Computed values

With HSE06 on r2SCAN geometries, we obtain for an O atom (bonded to 3 Ga and 1 Zn; 2.77 Å from the defect) at an O vacancy (charge 0; the missing O was bonded to 1 In, 2 Ga and 1 Zn; nearest metals In at 1.6 Å, Zn at 2.0 Å, Ga at 2.3 Å, Ga at 2.5 Å and Ga at 2.8 Å) in amorphous-phase InGaZnO4 (remark: such values missed their lab check; a learned potential made the glass) a ¹⁷O QCC (C_Q) of -3.32 MHz.